First-principles data

- monoclinic HfO₂, pair made of a tin substitutional on hafnium and an interstitial fluorine atom, charge state -3: r²SCAN (remark: such values missed their lab check, which had only other elements) initial-state Hf 4f binding-energy shift from the perfect crystal (one atom 2.7 Å from the defect's centre) -0.58 eV, initial-state Hf 4f binding-energy shift from the perfect crystal (one atom 3.2 Å from the defect's centre) -0.36 eV, initial-state Hf 4f binding-energy shift from the perfect crystal (one atom 3.8 Å from the defect's centre) -0.45 eV
- HfZrO4 (Pc), interstitial N, polar orthorhombic phase, Hf and Zr in alternate (001) planes, charge +1: r²SCAN (remark: such values missed their lab check, which had only other elements; the frozen core may make Hf's shifts 10 to 20% too large) initial-state Hf 4f binding-energy shift from the perfect crystal (one atom 2.2 Å from the defect's centre) -0.08 eV, initial-state Hf 4f binding-energy shift from the perfect crystal (one atom 3.1 Å from the defect's centre) 0.39 eV
- HfSiO₄ (#141), antisite silicon on the hafnium sublattice, charge state 0: r²SCAN (remark: such values missed their lab check, which had only other elements) initial-state Hf 4f binding-energy shift from the perfect crystal (one atom 3.3 Å from the defect's centre) 0.12 eV, initial-state Hf 4f binding-energy shift from the perfect crystal (one atom 3.6 Å from the defect's centre) -0.01 eV